{"compound": "clean Cu(111)", "system": "RuO4 adsorbed on a full inhibitor layer of pyridine (bound by pyridine → C5H4N* + ½ H2; 4.7 per nm²), less one molecule per cell,, lateral cell area 1.48 nm², under 10 Pa of gas", "method": "transition-state theory on r²SCAN+rVV10", "remark": "not checked against measurements; with estimated vibrations", "base-10 logarithm of the equilibrium fractional coverage of the intact adsorbate at 250 °C, without reactions": 0.0}
{"compound": "NH2/NH-terminated amorphous Si3N4 (4.3 NH2/nm², 4.3 NH/nm²)", "system": "tricarbonyl(trimethylenemethane)ruthenium adsorbed on a full inhibitor layer of CF3COOH (bound by CF3COOH + NH2* → C2O2F3* + NH3; 3.4 per nm²), less one molecule per cell,, lateral cell area 1.16 nm², under 10 Pa of gas", "method": "transition-state theory on optB88-vdW//r²SCAN+rVV10", "remark": "not checked against measurements; one patch of a glass that a learned potential made; the slab has a lower form; with estimated vibrations", "base-10 logarithm of the equilibrium fractional coverage of the intact adsorbate at 250 °C, without reactions": -5.6}
{"compound": "α-cristobalite SiO2(101) with 4.9 Si-H per nm²", "system": "butanethiol adsorbed, 1.63 nm² cell, gas at 10 Pa", "method": "transition-state theory on r²SCAN+rVV10", "remark": "not checked against measurements", "base-10 logarithm of the equilibrium fractional coverage of the intact adsorbate at 250 °C, without reactions": -9.3}
{"compound": "OH-terminated amorphous Al2O3 (7.2 OH nm⁻²)", "system": "bis(ethylcyclopentadienyl)ruthenium adsorbed on a full inhibitor layer of acetic acid (bound by AcOH + OH* → C2H3O2* + H2O; 5.4 per nm²), less one molecule per cell,, lateral cell area 1.11 nm², under 10 Pa of gas", "method": "transition-state theory on rev-vdW-DF2//r²SCAN+rVV10", "remark": "not checked against measurements; one patch of a glass that a learned potential made; the reference layer relaxed to a lower form; the slab has a lower form; with estimated vibrations", "base-10 logarithm of the equilibrium fractional coverage of the intact adsorbate at 250 °C, without reactions": -7.5}
{"compound": "clean Mo(110)", "system": "MoCl5 adsorbed on a full inhibitor layer of phenol (bound by phenol → C6H5O* + ½ H2; 2.6 per nm²), less one molecule per cell,, lateral cell area 1.54 nm², under 10 Pa of gas", "method": "transition-state theory on r²SCAN+rVV10", "remark": "not checked against measurements; with estimated vibrations", "base-10 logarithm of the equilibrium fractional coverage of the intact adsorbate at 400 °C, without reactions": 0.0}
{"compound": "bare TiN(100)", "system": "tricarbonyl(1,3-cyclohexadiene)ruthenium adsorbed on a full inhibitor layer of bis(dimethylamino)dimethylsilane (bound by SiMe2(NMe2)2 → SiC4H12N* + C2H6N*; 1.1 per nm²), 1.78 nm² cell, gas at 10 Pa", "method": "transition-state theory on rev-vdW-DF2//r²SCAN+rVV10", "remark": "not checked against measurements; with estimated vibrations", "base-10 logarithm of the equilibrium fractional coverage of the intact adsorbate at 250 °C, without reactions": -11.4}
{"compound": "clean W(110)", "system": "WCl5 adsorbed on a full inhibitor layer of bis(dimethylamino)dimethylsilane (bound by SiMe2(NMe2)2 → SiC4H12N* + C2H6N*; 1.3 per nm²), less one molecule per cell,, lateral cell area 1.48 nm², under 10 Pa of gas", "method": "transition-state theory on rev-vdW-DF2//r²SCAN+rVV10", "remark": "not checked against measurements; with estimated vibrations", "base-10 logarithm of the equilibrium fractional coverage of the intact adsorbate at 400 °C, without reactions": 0.0}
{"compound": "bare Ru(0001)", "system": "RuO4 adsorbed on a full inhibitor layer of N,N-dimethylaniline (bound by PhNMe2 → C8H10N* + ½ H2; 1.9 per nm²), 1.57 nm² cell, gas at 10 Pa", "method": "transition-state theory on rev-vdW-DF2//r²SCAN+rVV10", "remark": "not checked against measurements; its electronic state is in doubt; with estimated vibrations", "base-10 logarithm of the equilibrium fractional coverage of the intact adsorbate at 250 °C, without reactions": 0.0}
{"compound": "OH-terminated amorphous HfO2 (6.7 OH nm⁻²)", "system": "HCOOH adsorbed, lateral cell area 1.19 nm², under 10 Pa of gas", "method": "transition-state theory on ωB97M-V//r²SCAN+rVV10", "remark": "not checked against measurements; one patch of a glass that a learned potential made", "base-10 logarithm of the equilibrium fractional coverage of the intact adsorbate at 250 °C, without reactions": -1.8}
{"compound": "amorphous MoO3, OH coverage 4.1 nm⁻² (native MoOx model)", "system": "HfCl4 adsorbed on a full inhibitor layer of butylphosphonic acid (bound by BuPO3H2 + OH* → PC4H10O3* + H2O; 3.4 per nm²), less one molecule per cell,, lateral cell area 1.46 nm², under 10 Pa of gas", "method": "transition-state theory on rev-vdW-DF2//r²SCAN+rVV10", "remark": "not checked against measurements; one patch of a glass that a learned potential made; the reference layer relaxed to a lower form; with estimated vibrations", "base-10 logarithm of the equilibrium fractional coverage of the intact adsorbate at 250 °C, without reactions": -3.8}
{"compound": "a-Si2N2O with mixed termination (1.7 NH2 + 3.4 OH + 3.4 NH per nm²)", "system": "MoO2Cl2 adsorbed on a full inhibitor layer of (dimethylamino)trimethylsilane (bound by SiMe3(NMe2) + H* → SiC3H9* + C2H7N; 2.5 per nm²), lateral cell area 1.18 nm², under 10 Pa of gas", "method": "transition-state theory on HSE06-D3(BJ)//r²SCAN+rVV10", "remark": "not checked against measurements; one patch of a glass that a learned potential made; the slab has a lower form; with estimated vibrations", "base-10 logarithm of the equilibrium fractional coverage of the intact adsorbate at 400 °C, without reactions": -9.2}
{"compound": "hydroxylated monoclinic ZrO2(-111), with 4.5 bridging OH per nm²", "system": "tetrakis(dimethylamido)hafnium adsorbed on a full inhibitor layer of trimethoxy(propyl)silane (bound by Si(nPr)(OMe)3 + H* → SiC5H13O2* + CH4O; 2.3 per nm²), less one molecule per cell,, 1.33 nm² cell, gas at 10 Pa", "method": "transition-state theory on ωB97M-V//r²SCAN+rVV10", "remark": "not checked against measurements; with estimated vibrations", "base-10 logarithm of the equilibrium fractional coverage of the intact adsorbate at 250 °C, without reactions": 0.0}
{"compound": "bare C54-phase TiSi2(001)", "system": "tetrakis(dimethylamido)hafnium adsorbed on a full inhibitor layer of trimethoxy(propyl)silane (bound by Si(nPr)(OMe)3 → SiC5H13O2* + CH3O*; 1.3 per nm²), less one molecule per cell,, lateral cell area 1.57 nm², under 10 Pa of gas", "method": "transition-state theory on r²SCAN+rVV10", "remark": "not checked against measurements; the slab has a lower form; with estimated vibrations", "base-10 logarithm of the equilibrium fractional coverage of the intact adsorbate at 250 °C, without reactions": 0.0}
{"compound": "wurtzite-structure (B4) CoO(0001) with 5.7 bridging OH per nm², standing in for the native oxide of cobalt", "system": "MoF6 adsorbed, lateral cell area 1.40 nm², under 10 Pa of gas", "method": "transition-state theory on r²SCAN+rVV10", "remark": "not checked against measurements; includes a rearrangement of the surface", "base-10 logarithm of the equilibrium fractional coverage of the intact adsorbate at 250 °C, without reactions": 0.0}
{"compound": "Cu2O(100) with 5.6 bridging OH per nm² (a model of copper's native oxide)", "system": "HfCl4 adsorbed on a full inhibitor layer of bis(dimethylamino)dimethylsilane (bound by SiMe2(NMe2)2 + H* → SiC4H12N* + C2H7N; 1.4 per nm²), 1.43 nm² cell, gas at 10 Pa", "method": "transition-state theory on HSE06-D3(BJ)//r²SCAN+rVV10", "remark": "not checked against measurements; with estimated vibrations", "base-10 logarithm of the equilibrium fractional coverage of the intact adsorbate at 250 °C, without reactions": 0.0}
{"compound": "OH-terminated amorphous Ta2O5 (4.7 OH nm⁻²)", "system": "bis(ethylcyclopentadienyl)ruthenium adsorbed on a full inhibitor layer of ethanol (bound by EtOH + OH* → C2H5O* + H2O; 4.7 per nm²), less one molecule per cell,, lateral cell area 1.27 nm², under 10 Pa of gas", "method": "transition-state theory on rev-vdW-DF2//r²SCAN+rVV10", "remark": "not checked against measurements; one patch of a glass that a learned potential made; the slab has a lower form; with estimated vibrations", "base-10 logarithm of the equilibrium fractional coverage of the intact adsorbate at 250 °C, without reactions": -8.4}